Calculated properties

| crystal | case | method | remark | log₁₀ of the forward rate constant k_f (s⁻¹) at 200 °C | log₁₀ of the forward rate constant k_f (s⁻¹) at 300 °C | log₁₀ of the forward rate constant k_f (s⁻¹) at 400 °C | log10 of the reverse rate constant in s⁻¹ at 300 °C, per site at unit coverages |
|---|---|---|---|---|---|---|---|
| the reaction Ru(cod)(CO)3* → Ru(cyclo[CCH2CH2CHCHCH2CH2CH])(CO)3* + H* on Ru(0001) | cod: 1,5-cyclooctadiene | harmonic transition-state theory on optB88-vdW//rev-vdW-DF2 | the same calculation in rev-vdW-DF2 missed its lab check on barriers; a ligand is bound by another atom than usual | 9.1 | 9.7 | 10.2 | 5.0 |